Calculated properties

HSE06 on r2SCAN geometries predicts that an O atom (bonded to 1 In and 3 Zn; 3.26 Å from the defect) at interstitial H (charge -1; as H on metal; nearest metals In at 1.9 Å, Ga at 2.0 Å, Zn at 2.6 Å, Ga at 3.1 Å and Zn at 3.4 Å) in am-InGaZnO4 (remark: such values missed their lab check; a learned potential made the glass; usually not the lowest form at this charge) has a quadrupole coupling C_Q of ¹⁷O of 1.30 MHz.